r2SCAN gives V_N near the Si$_{3}$N$_{4}$/Al$_{0.25}$Ga$_{0.75}$N interface on the polar faces of Al$_{0.25}$Ga$_{0.75}$N (interface 1, a-Si$_{3}$N$_{4}$ on the metal face of Al$_{0.25}$Ga$_{0.75}$N(0001), 1.5 Å into the Si$_{3}$N$_{4}$, Ga/Si coordination 1/2) (remark: one site in one model; the defect moves or rebonds away from this site; not converged with the cell's size; the same calculation in HSE06 missed its lab check) a thermodynamic charge transition level ε(+1/-1) referenced to the Al$_{0.25}$Ga$_{0.75}$N valence band maximum of 1.84 eV.